Computed values

crystal	case	functional	remark	ΔEB(Zn 1s, initial state) with respect to the pristine-film Zn average [eV]	Zn 1s binding energy shift without final-state effects, relative to the same atom in the absence of the defect [eV]
amorphous Ga-Zn oxide (Ga:Zn = 1:5)	Zn atom (bonded to 4 O; 3.79 Å from the defect) at interstitial H (charge -1; as a hydroxyl; nearest metals Ga at 2.4 Å, Zn at 2.4 Å, Zn at 2.8 Å, Zn at 3.0 Å and Zn at 3.1 Å)	r2SCAN meta-GGA	not checked against measurements; a learned potential made the glass; metals trap two of the electrons, and in HSE06 such forms are almost never as stable as charge +1; includes a lasting rearrangement of the glass; without the cell's charged background, about 0.2 eV higher per unit of positive charge; with the core hole its sign may differ	-0.16	-0.35
amorphous ternary oxide containing gallium and zinc in a mole ratio of 1 to 2	Zn atom (bonded to 4 O; 3.43 Å from the defect) at an O vacancy (charge 0; the missing O was bonded to 1 Ga and 3 Zn; nearest metals Ga at 1.4 Å, Zn at 1.6 Å, Zn at 2.2 Å, Zn at 2.3 Å and Zn at 3.2 Å)	r2SCAN meta-GGA	not checked against measurements; a learned potential made the glass; with the core hole its sign may differ	0.68	0.03
amorphous ternary oxide containing indium and zinc in a mole ratio of 1 to 5	Zn atom (bonded to 4 O; 2.72 Å from the defect) at interstitial H (charge +1; as a hydroxyl; nearest metals Zn at 2.3 Å, Zn at 2.3 Å, Zn at 2.6 Å, Zn at 2.6 Å and Zn at 2.7 Å)	r2SCAN meta-GGA	not checked against measurements; a learned potential made the glass; without the cell's charged background, about 0.2 eV higher per unit of positive charge; with the core hole its sign may differ	0.04	-0.09